Simulation summary

Formula; Symmetry; System; Theory; Result
CaCu2Al2; I4/mmm, No. 139; copper 2p core state, reference: copper, in space group 225; DFT-r2SCAN; "binding energy below the Fermi energy 933.36 eV; core-level binding energy shift 0.66 eV; ΔBE (initial-state contribution) 0.74 eV; screening contribution to ΔEB -0.08 eV"
BaEr2NiO5; Immm; -; r2SCAN+U and HSE06; "optical dielectric constant 4.12; ionic contribution to the dielectric constant 16.3; n 2.03; refractive index anisotropy (Δn) 0.031; reflectance R (hν < Eg) 0.115; αe 14.6 Å³ per formula unit"
Li2BaMnV2O8; P-3, No. 147; temperature: 600 K; r2SCAN+U; "frequency at which the normalised accumulated lattice thermal conductivity reaches 50% 56 cm⁻¹; frequency at which the normalised accumulated lattice thermal conductivity reaches 90% 328 cm⁻¹"
SrCu3Mn4O12; Im-3, No. 204; temperature: 300 K; r2SCAN+U; "frequency at which the normalised accumulated lattice thermal conductivity for 100 nm crystallites reaches 50% 120 cm⁻¹; frequency at which the normalised accumulated lattice thermal conductivity for 100 nm crystallites reaches 90% 290 cm⁻¹"